First-principles data

r2SCAN run on MnScGe in P-62m finished: C11 = 165 GPa, C12 = 41.3 GPa, C13 = 63.0 GPa, C33 = 169 GPa, C44 = 84.1 GPa
r²SCAN+rVV10 run on C12H12F3NO3S in P1 finished: C24 = 3.1 GPa, C25 = 0.6 GPa, C26 = -1.5 GPa, C34 = -1.5 GPa, C35 = 4.9 GPa, C36 = 1.3 GPa
r2SCAN run on MnY3B7 in Cmcm finished: C44 = 160 GPa, C55 = 168 GPa, C66 = 160 GPa
r2SCAN run on Bi2Ti3Zr2 in C2/m finished: C46 = 6.1 GPa
r²SCAN+rVV10 run on C14H9Cl2N in P-1 finished: C24 = 0.0 GPa, C25 = -2.1 GPa, C26 = 1.9 GPa, C34 = 3.1 GPa, C35 = 2.6 GPa, C36 = 1.0 GPa
r2SCAN run on Bi4MgO8 in P-1 finished: C11 = 143 GPa, C12 = 67.8 GPa, C13 = 65.2 GPa, C22 = 168 GPa, C23 = 60.9 GPa, C33 = 175 GPa
r²SCAN+rVV10 run on C14H20Cl4N2O4U in P-1 finished: C45 = -4.5 GPa, C46 = 0.1 GPa, C56 = 0.9 GPa
r²SCAN+rVV10 run on YB in Cmcm finished: C44 = 30.8 GPa, C55 = 57.7 GPa, C66 = 41.0 GPa
r²SCAN+rVV10 run on Y4Sb2PS in P2/m finished: C11 = 140 GPa, C12 = 38.7 GPa, C13 = 55.2 GPa, C22 = 140 GPa, C23 = 55.1 GPa, C33 = 130 GPa
r2SCAN run on ordered RuSb0.5As1.5 in Pm finished: C11 = 297 GPa, C12 = 97.4 GPa, C13 = 98.9 GPa, C22 = 247 GPa, C23 = 40.7 GPa, C33 = 355 GPa
r2SCAN run on Ga5P3Se3 in Pmm2 finished: C11 = 135 GPa, C12 = 14.5 GPa, C13 = 39.4 GPa, C22 = 123 GPa, C23 = 38.1 GPa, C33 = 95.0 GPa
r2SCAN run on In4Rh5Y in P4/mmm (remark: elastically unstable) finished: C11 = 143 GPa, C12 = 201 GPa, C13 = 123 GPa, C33 = 233 GPa, C44 = 70.8 GPa, C66 = 80.9 GPa
r2SCAN run on SnCaS3 in R-3 finished: C11 = 107 GPa, C12 = 55.4 GPa, C13 = 40.6 GPa, C33 = 88.1 GPa, C44 = 27.3 GPa, C14 = -1.0 GPa
r²SCAN+rVV10 run on C12H12CoS in C2 finished: C11 = 18.7 GPa, C12 = 9.6 GPa, C13 = 9.9 GPa, C22 = 16.3 GPa, C23 = 8.0 GPa, C33 = 23.5 GPa
r2SCAN run on Na5Ca2AlP4O16 in Cc finished: C44 = 35.3 GPa, C55 = 35.0 GPa, C66 = 30.2 GPa, C15 = 6.3 GPa, C25 = 12.8 GPa, C35 = -11.8 GPa
r2SCAN run on ScHf2NiIr2Al3 in Amm2 finished: C11 = 164 GPa, C12 = 144 GPa, C13 = 154 GPa, C22 = 244 GPa, C23 = 100 GPa, C33 = 247 GPa
r2SCAN run on ZrAm6O12 in R-3 finished: C15 = 3.1 GPa
r²SCAN+rVV10 run on Sr4SeS3 in Pm-3m finished: C11 = 122 GPa, C12 = 17.3 GPa, C44 = 26.1 GPa
r2SCAN run on ZrHo2S5 in Pnma finished: C44 = 52.6 GPa, C55 = 54.3 GPa, C66 = 49.3 GPa
r²SCAN+U run on stibivanite (VSb2O5) in C2/c finished: C46 = 0.2 GPa
r2SCAN run on M-YTaO4 in C2/c finished: C46 = -5.9 GPa
r²SCAN+U run on WCrMg2O6 in P21/c finished: C44 = 80.4 GPa, C55 = 86.9 GPa, C66 = 107 GPa, C15 = -4.8 GPa, C25 = -3.3 GPa, C35 = 0.8 GPa
r²SCAN+U run on SrCoP2O8 in P-1 finished: C11 = 55.2 GPa, C12 = 18.1 GPa, C13 = 40.2 GPa, C22 = 70.0 GPa, C23 = 31.8 GPa, C33 = 101 GPa
r2SCAN run on AuHf3 in Pm-3n finished: C11 = 260 GPa, C12 = 73.8 GPa, C44 = 52.9 GPa